Simulation summary

(1 1 0) MgCu$_{2}$SiS$_{2}$Se$_{2}$ surface (Fmm2), 5.5 Å thick film by HSE06 hybrid DFT -> VBM depth below vacuum 6.55 eV
(1 1 0) Rb$_{2}$PdF$_{3}$Br surface (Amm2), 3.6 Å thick film by HSE06 hybrid DFT (remark: doubtful: the cells may differ in a second way, such as a distortion that only some of them made, so their differences needn't come from the stated change) -> VBM depth below vacuum 6.29 eV
ordered MoS$_{0.5}$Te$_{1.5}$ (C2/m), sheet, 1-layer by HSE06 hybrid DFT (remark: doubtful) -> VBM depth below vacuum 5.63 eV
ordered W$_{0.5}$Mo$_{0.5}$S$_{0.5}$Se$_{1.5}$ (P2$_{1}$/m), sheet, 2-layer slab by rVV10 -> VBM depth below vacuum 4.99 eV
(1 0 0) theta-alumina surface, 22.9 Å thick film by HSE06@PBE -> VBM depth below vacuum 8.11 eV
In$_{3}$Ga$_{3}$STe$_{5}$, sheet by DFT (PBEsol) (remark: doubtful) -> VBM depth below vacuum 5.15 eV
AcSCl (F-43m), (110) surface, 12.3 Å film by r2SCAN+rVV10 -> VBM depth below vacuum 5.14 eV
(1 0 0) tetragonal thallium monosulfide surface (I4/mcm), 7.7 Å thick film by HSE06 hybrid DFT -> VBM depth below vacuum 6.30 eV
HfSnSSe$_{3}$, sheet by HSE06 hybrid DFT -> VBM depth below vacuum 6.66 eV
K2PdF4 (C2/m), (110) surface, 15.0 Å film by r2SCAN meta-GGA -> VBM depth below vacuum 4.91 eV
LiBa2AlS4 (P21/m), (100) surface, 13.7 Å film by HSE06 hybrid DFT -> VBM depth below vacuum 5.85 eV
(11$\bar{2}$0) LuCuZnAs$_{2}$ surface (P3m1), 8.1 Å thick film by DFT (PBEsol) -> VBM depth below vacuum 4.14 eV
(1 0 0) Sc$_{2}$V$_{3}$O$_{8}$ surface (C2/m), 9.9 Å thick film by r2SCAN meta-GGA -> VBM depth below vacuum 1.66 eV
(1 1 0) Al$_{2}$GeS surface (I$\bar{4}$2d), 3.9 Å thick film by DFT-LDA -> VBM depth below vacuum 5.24 eV
SrCO$_{3}$ (strontium carbonate) (Ama2), (1 1 0) surface plane, 10.7 Å thick film by r2SCAN meta-GGA -> VBM depth below vacuum 5.91 eV
KGeTe3 (P-1), (001) surface, 6.5 Å film by r2SCAN+rVV10 -> VBM depth below vacuum 3.93 eV
(1 0 0) ScSeS surface (P$\bar{1}$), 11.2 Å thick film by HSE06 hybrid DFT (remark: doubtful: the k-mesh, or the interpolation on it, may be too coarse) -> VBM depth below vacuum 5.05 eV
In5AsSb4 (I-4), (100) surface, 20.3 Å film by HSE06 hybrid DFT -> VBM depth below vacuum 4.46 eV
Tl2PtCl5Br(100) surface (I4mm, #107), 10.4 Å thick layer by HISS -> VBM depth below vacuum 8.11 eV
La2FeAlO6 (I4/m), (100) surface, 10.8 Å film by HSE06 hybrid DFT (remark: not the ground state) -> VBM depth below vacuum 6.49 eV
LiZnCl$_{3}$ (Cmc2$_{1}$), sheet, 2-layer slab by DFT-LDA -> VBM depth below vacuum 7.95 eV
La2PAs (R-3m), (11-20) surface, 8.5 Å film by DFT (PBEsol) -> VBM depth below vacuum 3.40 eV
BiSb$_{3}$S$_{2}$Te$_{4}$ (Pm), sheet, 2-layer slab by TASK (remark: doubtful) -> VBM depth below vacuum 4.68 eV
Li$_{2}$PtF$_{6}$ (lithium hexafluoroplatinate(IV)) (P4$_{2}$/mnm), (1 0 0) surface plane, 9.3 Å thick film by HSE06 hybrid DFT -> VBM depth below vacuum 8.97 eV